PBEsol ΔSCF on r2SCAN+rVV10 geometries predicts that a surface Ir atom (bonded to 9 Ir, and to S of the adsorbate; 1.1 Å below the adsorbate-free surface's top heavy atom) beside reacted SF4 (split into F2OS (with O from the slab, on Ir) and 2 × F (on Ir)) on Ir(111) slab with a p(2×2) array of O adatoms in threefold fcc positions (¼ monolayer) (coverage = 0.98/nm2) (remark: its lab check passed, but had no case like this; other products may be lower) has an Ir 4f7/2 core-level binding energy (CLBE, Fermi-level reference, aligned to one measured peak) of 60.80 eV and an Ir 4f7/2 BE shift from the substrate signal of -0.01 eV.